Simulation summary

With PBEsol, we obtain for Hf<sub>2</sub>ZrTiN<sub>4</sub> (P2/m) ((001)-plane biaxial strain: -1%) a d<sub>max</sub> from Hf to its first coordination shell of 2.247 Å and a strain perpendicular to the (001) plane of 0.877 %.
Calculations on HfZr<sub>3</sub>O<sub>8</sub> (Pmm2) ((100)-plane biaxial strain: +0.8%) with PBE yield a d<sub>max</sub> from Hf to its first coordination shell of 2.076 Å and a strain perpendicular to the (100) plane of -0.629 %.
Calculations on HfWO<sub>5</sub> (Pm) (uniaxially strained by -1.2% along [001]) with r2SCAN yield a d<sub>max</sub> from Hf to its first coordination shell of 2.174 Å and a mean ε<sub>trans</sub> of 0.225 %.
With PBE, we obtain for HfSi<sub>2</sub>O<sub>6</sub> (C222) a d<sub>max</sub> from Hf to its first coordination shell of 1.954 Å.
Calculations on Hf2Zr3VN6 (C2) (+3% uniaxial strain along [010]) with r2SCAN (remark: doubtful) yield a d<sub>max</sub> from Hf to its first coordination shell of 2.260 Å.
With PBE, we obtain for ZrHf2TiS8 (C222) (+3% uniaxial strain along [001]) a d<sub>max</sub> from Hf to its first coordination shell of 2.539 Å and a mean ε<sub>trans</sub> of -1.213 %.
Calculations on Hf<sub>2</sub>TiVN<sub>4</sub> (P2/m) ((001)-plane biaxial strain: -2.4%) with PBE yield a d<sub>max</sub> from Hf to its first coordination shell of 2.208 Å and a strain perpendicular to the (001) plane of 1.715 %.
With r2SCAN, we obtain for Hf2Ti3N5 (C2/m) (+2.25% uniaxial strain along [001]) a d<sub>max</sub> from Hf to its first coordination shell of 2.276 Å and a mean ε<sub>trans</sub> of -0.565 %.